Computed values

α-Al2O3 [R-3c], Y on Al's site next to interstitial O, charge 0 by r2SCAN => Bader charge on a single O atom at 3.4 Å from the defect centre -1.67 e, Bader charge on a single Al atom at 3.7 Å from the defect centre 2.51 e, Bader charge on a single O atom at 3.7 Å from the defect centre -1.65 e, Bader charge on a single O atom at 3.9 Å from the defect centre -1.66 e
clean β-Ga2O3(010) surface, surface O atom (bonded to 4 Ga; 1.6 Å below the adsorbate-free surface's top heavy atom) beside reacted AlMe3 (split into C2H6Al (on Ga and O) and CH3 (on Ga)), at a coverage of 0.73/nm² by r2SCAN on r2SCAN+rVV10 geometries (remark: the surface is metastable, as it has a lower form; other products may be lower) => initial-state Bader charge of O (no core hole) -1.30 e, QTAIM charge of O in the presence of the core hole, including the hole's charge -0.81 e
hydroxylated m-HfO2(-111) slab with 2.3 singly coordinated and 2.3 bridge-bonded OH groups per nm² of surface, O atom (bonded to C; one of 3 alike) of intact adsorbed dicobalt hexacarbonyl tert-butylacetylene, at a coverage of 0.76/nm² by r2SCAN on r2SCAN+rVV10 geometries => initial-state Bader charge of O (no core hole) -1.15 e, spread of initial-state O 1s binding-energy shifts over like sites (maximum minus minimum) 0.11 eV
α-cristobalite SiO2(101) with 4.9 single silanols per nm², surface O atom (bonded to Si, and to Sb of the adsorbate; 0.4 Å below the adsorbate-free surface's top heavy atom) beside the adsorbed product of the step O-H* + SbCl3 → O-SbCl2* + HCl, coverage 0.61 per nm² by r2SCAN on r2SCAN+rVV10 geometries (remark: the product may have lower forms; less sure, as electrons probably drifted into a level that the hole pulls down) => QTAIM charge of O in the presence of the core hole, including the hole's charge -0.85 e
bare 4H-SiC(11-20), O atom (bonded to H and C, and to Si of the surface) of intact adsorbed EtOH, at a coverage of 0.93/nm² by r2SCAN on r2SCAN+rVV10 geometries (remark: at best metastable, as a reacted form is lower) => initial-state Bader charge of O (no core hole) -1.36 e, QTAIM charge of O in the presence of the core hole, including the hole's charge -0.85 e, Bader electrons gained by the adsorbate upon core-hole creation (overestimates the charge transfer) 0.26
alpha-SnO [P4/nmm], fluorine incorporated on the oxygen sublattice adjacent to sodium incorporated on the tin sublattice (F_O–Na_Sn), charge 0, atom: O with 3 Sn at 2.14 to 2.16 Å and 1 Na at 2.27 Å, 2.3 Å from the defect by r2SCAN => ground-state partial charge on oxygen from Bader analysis -1.33 e, Bader charge difference Δq of O (defective minus pristine crystal) -0.01 e
hexagonal La2O3 [P-3m1], strontium incorporated on the lanthanum sublattice adjacent to an oxygen-site vacancy (Sr_La–V_O), defect charge +1, O site with CN = 4, host d(O–La) = 2.37–2.45 Å by r2SCAN => average Bader charge of 3 O atoms 2.2 Å from the defect center -1.39 e, average Bader charge of 3 La atoms 3.2 Å from the defect center 2.05 e, average Bader charge of 3 O atoms 3.5 Å from the defect center -1.44 e, average Bader charge of 3 O atoms 3.9 Å from the defect center -1.44 e, Bader charge on a single La atom at 4.0 Å from the defect centre 2.09 e, average Bader charge of 2 La atoms 4.7 Å from the defect center 2.08 e
cubic Y2O3 [Ia-3], silicon incorporated on the yttrium sublattice adjacent to silicon incorporated on the yttrium sublattice (Si_Y–Si_Y), defect charge +2, Y site with CN = 6, host d(Y–O) = 2.25–2.33 Å by r2SCAN => average Bader charge of 2 O atoms 1.5 Å from the defect center -1.57 e, average Bader charge of 3 O atoms 2.5 Å from the defect center -1.59 e, Bader charge on a single O atom at 2.6 Å from the defect centre -1.58 e, Bader charge on a single Y atom at 3.0 Å from the defect centre 2.22 e, average Bader charge of 2 Y atoms 3.1 Å from the defect center 2.23 e, Bader charge on a single Y atom at 3.2 Å from the defect centre 2.22 e
HfZrO4 [Pc], tantalum incorporated on the hafnium sublattice adjacent to a hafnium-site vacancy (Ta_Hf–V_Hf), polar orthorhombic phase, Hf and Zr in alternate (001) planes, charge -3, atom: O with 1 Ta at 1.97 Å and 2 Zr at 2.10 to 2.23 Å, 2.0 Å from the defect by r2SCAN => ground-state partial charge on oxygen from Bader analysis -1.25 e, Bader charge difference Δq of O (defective minus pristine crystal) 0.09 e
bare Ru(0001) slab, O atom (bonded to C and Hf) of intact adsorbed Hf(OiPr)4, at a coverage of 0.63/nm² by r2SCAN on r2SCAN+rVV10 geometries => initial-state Bader charge of O (no core hole) -1.22 e, QTAIM charge of O in the presence of the core hole, including the hole's charge -0.72 e, Bader electrons gained by the adsorbate upon core-hole creation (overestimates the charge transfer) 0.60
hydroxylated anatase TiO2(001), with 4.7 terminal OH per nm², surface O atom (bonded to 2 Ti, and to Hf of the adsorbate; 1.1 Å below the adsorbate-free surface's top heavy atom) beside intact adsorbed HfCl4, coverage 0.78 per nm² by r2SCAN on r2SCAN+rVV10 geometries (remark: the real surface's full reconstruction is left out) => initial-state Bader charge of O (no core hole) -1.20 e, QTAIM charge of O in the presence of the core hole, including the hole's charge -0.77 e
monoclinic ZrO2(-111) hydroxylated to 4.5 bridged OH groups/nm², surface O atom (bonded to H and Zr, and to Hf of the adsorbate; donating an H bond to O; 0.9 Å above the adsorbate-free surface's top heavy atom) beside reacted Hf(NEt2)4 (turned into C16H41HfN4 (with H from the slab, on O)), at a coverage of 0.56/nm² by r2SCAN on r2SCAN+rVV10 geometries (remark: other products may be lower) => initial-state Bader charge of O (no core hole) -1.36 e, QTAIM charge of O in the presence of the core hole, including the hole's charge -0.94 e
bare Pd(111) slab, O atom (bonded to 3 Pd of the surface) of adsorbed atomic O, at a coverage of 0.95/nm² by r2SCAN on r2SCAN+rVV10 geometries => initial-state Bader charge of O (no core hole) -0.70 e, QTAIM charge of O in the presence of the core hole, including the hole's charge -0.61 e, Bader electrons gained by the adsorbate upon core-hole creation (overestimates the charge transfer) 0.91
(OH + H)/Ge(100)-(2×1) (one pair per dimer, all OH on one side of the row), surface O atom (bonded to Ge, and to Ti of the adsorbate; level with the adsorbate-free surface's top heavy atom) beside the adsorbed product of the step O-H* + TiCl4 → O-TiCl3* + HCl, at a coverage of 0.78/nm² by r2SCAN on r2SCAN+rVV10 geometries (remark: the product may have lower forms) => initial-state Bader charge of O (no core hole) -1.10 e, QTAIM charge of O in the presence of the core hole, including the hole's charge -0.70 e